Calculated properties

optB88-vdW//rev-vdW-DF2 run on gas-to-solid reaction forming one Mo(s) from MoCl4(g) and 4/3 SiH3CH3(g), with 4/3 SiCl3CH3(g) and 2 H2(g) as by-products (remark: this method missed its lab check, putting depositions too far uphill) finished: ΔEel for the reaction = -2.80 eV, Gibbs free energy of reaction at 200 °C and 1 bar partial pressure of each gas = -3.10 eV, Gibbs free energy of reaction at 300 °C and 1 bar partial pressure of each gas = -3.15 eV, Gibbs free energy of reaction at 400 °C and 1 bar partial pressure of each gas = -3.21 eV